cubic PtCuGaMg (F-43m) was studied in DFT-r2SCAN, where its volume equals 14 Å³ per atom.
Within DFT-PBEsol, monoclinic La4Y2Ge3Se3 (C2/m) is found to have a volume of 27 Å³ per atom.
Within SevenNet-l3i5 (machine-learned potential), cubic Ba6SnO8 (Fm-3m) is found to have a volume of 22 Å³ per atom.
triclinic Cu2ZnSnSSe3 (P1) was studied in DFT-PBEsol, where its volume equals 22 Å³ per atom.